Formula  System  Theory  Remark  Dissociation energy at 0 K [eV]
gas-phase dissociation MoCp2⁺ → MoCp⁺ + Cp  -  ωB97M-V//ωB97X-D3(BJ)  not checked against measurements  5.32
the gas-phase dissociation In(CF3)⁺ → In + CF3⁺  -  ωB97M-V//ωB97X-D3(BJ)  not checked against measurements  3.31
Hf(O)H2⁻(g) → Hf(O)H⁻(g) + H(g)  -  ωB97M-V//ωB97X-D3(BJ)  not checked against measurements  2.94
gas-phase dissociation Rh(Me-amd)(cod)⁻ → Rh(cod) + Me-amd⁻  Me-amd: N,N'-dimethylacetamidinato, cod: 1,5-cyclooctadiene  ωB97M-V//ωB97X-D3(BJ)  not checked against measurements; the ion is at best metastable  1.82